Calculations on the RhAl (111) surface (Pm-3m) (outer planes as cut: Al/Rh/Al/Rh at depths of 0.0/0.9/1.7/2.6 Å) with rev-vdW-DF2 (remark: not checked against measurements) yield a work function of 4.62 eV. With RPBE + dilute-defect thermodynamics, we obtain for Rh on Si's site in Rh2Si (Pnma) (remark: not checked against measurements) an effective (Arrhenius) formation energy at 300 °C (stoichiometric crystal) of 1.33 eV, an effective (Arrhenius) formation energy at 300 °C (0.2 at.% excess Rh) of 0.00 eV and an effective (Arrhenius) formation energy at 300 °C (0.2 at.% excess Si) of 3.87 eV. With RPBE//r2SCAN+rVV10, we obtain for the etch step SF4(g) → F (on 1 Si) + SF3 (on 1 Si) (SF4 breaking its S-F bond) on bare Si(100), with buckled dimers (p(2×2)) (1.18 nm² cell) (remark: not checked against measurements) an adsorption energy before reaction (negative if bound) of 0.05 eV and a reaction energy (from the separated reactants to the product) of -3.22 eV. With a collision-limit estimate on ωB97M(2)//PBE0-D3(BJ), we obtain for the gas-phase reaction GaCl2I → GaCl2 + I (remark: not checked against measurements) a log10 of an upper bound on the high-pressure rate constant in s⁻¹ (200 °C) of -14.8, a log10 of an upper bound on the high-pressure rate constant in s⁻¹ (300 °C) of -9.3 and a log10 of an upper bound on the high-pressure rate constant in s⁻¹ (400 °C) of -5.5. Calculations on the gas-phase reaction HfI4 + Si(OH)(OSiH3)3 → Hf(OH)I3 + SiI(OSiH3)3 (second reactant: a molecular model of a lone silanol; surface modeled: silica) with transition-state theory with Eckart tunneling on PW6B95-D3(BJ)//ωB97X-D3(BJ) (remark: not checked against measurements; another of the model's groups binds in the highest saddle, which may lie too low) yield a log10 of the rate constant in cm³ molecule⁻¹ s⁻¹ (100 °C, high-pressure limit) of -19.3, a log10 of the rate constant in cm³ molecule⁻¹ s⁻¹ (200 °C, high-pressure limit) of -19.0, a log10 of the rate constant in cm³ molecule⁻¹ s⁻¹ (300 °C, high-pressure limit) of -18.7 and a log10 of the rate constant in cm³ molecule⁻¹ s⁻¹ (400 °C, high-pressure limit) of -18.4. Calculations on the gas-phase reaction Pd(dmp)2 → Pd(dmp) + dmp (dmp: 3-dimethylaminopropyl) with PBE0-D3(BJ) (remark: not checked against measurements) yield a bond dissociation enthalpy at 298 K of 325.6 kJ/mol and a reaction entropy at 298 K and 1 bar of 253 J/(mol K). With HSE06-D3(BJ)//r2SCAN+rVV10, we obtain for the etch step (*O)3Sn(OH) + HCl(g) → (*O)3SnCl + H2O(g) (HCl replacing OH; Sn in place of the reacting Si atom) on α-cristobalite SiO2(101) with 4.9 single silanols per nm² (1.63 nm² cell) (remark: the saddle covers only a later part of the step) a theoretical gap of the thin slab with its surface states (at the transition state) of 5.62 eV. Calculations on gaseous Se(SH)2 (name: bis(sulfanyl)selenium) with binary-encounter-Bethe (BEB) theory on Hartree-Fock orbitals with an ωB97M-V threshold (remark: not checked against measurements) yield a total electron-impact ionization cross section at 70 eV of 12.0 Å², a total electron-impact ionization cross section at 100 eV of 11.1 Å², a total electron-impact ionization cross section at 200 eV of 8.24 Å², a total electron-impact ionization cross section at 500 eV of 4.58 Å² and a total electron-impact ionization cross section at 1000 eV of 2.71 Å². Calculations on an O atom (bonded to H and C, and to Al of the surface) of intact adsorbed MeOH on bare NiAl(110) (coverage 1.08 per nm²) with r2SCAN on r2SCAN+rVV10 geometries yield a Bader charge of O (ground state) of -1.32 e, a Bader charge of O (with the core hole, counting its charge) of -0.92 e and an adsorbate's gain of Bader electrons with the core hole (which overstates the charge transfer) of 0.45. Calculations on H_1 on Cu(100) with r2SCAN+rVV10 yield a distance to the nearest Cu atom (at its lowest site) of 1.86 Å, a height above the clean surface's outermost atom (at its lowest site) of 0.62 Å, a Bader charge (at its lowest site) of -0.30 e and a magnitude of its Hirshfeld spin moment (at its lowest site) of 0.00 μB. With r2SCAN on HSE06 geometries, we obtain for a H interstitial (Hᵢ) in ordered Hf₀.₅Zr₀.₅O₂ (Pc) (polar orthorhombic phase, Hf and Zr in alternate (001) planes, charge 0, spin 1/2, about C1 symmetry, nucleus: O with 1 H at 1.01 Å, 2 Hf at 2.14 to 2.31 Å and 1 Zr at 2.27 Å, 3.39 Å from the atom with the most spin) (remark: this charge is never the stable one; in a test radical the isotropic part was over 25% off the all-electron value) an isotropic ¹⁷O hyperfine coupling a of -88.1 MHz and an axial ¹⁷O hyperfine coupling b (A∥ = a + 2b) of -10.8 MHz. With ωB97M-V//PBE0-D3(BJ), we obtain for the gas-phase reaction Y(NCO)3 → Y(NCO)2 + NCO (remark: not checked against measurements) a bond dissociation enthalpy at 298 K of 515.0 kJ/mol, a Gibbs energy of reaction at 298 K and 1 bar of 465 kJ/mol, a Gibbs energy of reaction at 500 K and 1 bar of 430 kJ/mol and a Gibbs energy of reaction at 700 K and 1 bar of 394 kJ/mol.